DFT results

| Crystal | Space group | Theory | Result |
|---|---|---|---|
| Gd<sub>3</sub>Mg<sub>3</sub>HgIn<sub>2</sub> | P-62m | r2SCAN | quadrupole coupling size (Mg) 0.595 MHz; highest NQR line (Mg) 0.161 MHz; field gradient Vzz (In) -8.79 ×10²¹ V/m²; field gradient's asymmetry (In) 0.03; quadrupole coupling size (In) 164 MHz; highest NQR line (In) 27.3 MHz |
| RbZn<sub>2</sub>(BO<sub>3</sub>)Cl<sub>2</sub> | R32 | r2SCAN | quadrupole coupling size (Zn) 2.36 MHz; highest NQR line (Zn) 0.708 MHz; field gradient Vzz (B) 2.55 ×10²¹ V/m²; field gradient's asymmetry (B) 0.00; quadrupole coupling size (B) 2.51 MHz; highest NQR line (B) 1.25 MHz |
| Ti3InH | Pm-3m | r2SCAN | quadrupole coupling size (In) 2.59 MHz; highest NQR line (In) 0.431 MHz; field gradient Vzz (H) 0.26 ×10²¹ V/m²; field gradient's asymmetry (H) 0.00; quadrupole coupling size (H) 0.018 MHz; highest NQR line (H) 0.013 MHz |
| Sc<sub>2</sub>NiPd | P4/mmm | r2SCAN | quadrupole coupling size (Ni) 2.09 MHz; highest NQR line (Ni) 1.04 MHz; field gradient Vzz (Pd) 1.41 ×10²¹ V/m²; field gradient's asymmetry (Pd) 0.00; quadrupole coupling size (Pd) 22.5 MHz; highest NQR line (Pd) 6.75 MHz |